DFT results

the transition state of the gas-phase protolysis AlH(CH3)I + HI → AlHI2 + CH4, singlet path by ωB97X-D3(BJ) → H···C separation in the nascent bond 1.69 Å, MBO of the forming H–C bond 0.17